Within DFT (LDA), ferroelectric LN (biaxially strained by +1% in the (0001) plane) is found to have a theoretical E_g of 3.51 eV. Experiment gives unstrained LiNbO3 (trigonal, R3c) a band gap of 4.2 eV (single crystal).
MgZn2STeSe (C2, monoclinic) was studied in r²SCAN+D3(BJ), where its theoretical E_g equals 1.99 eV.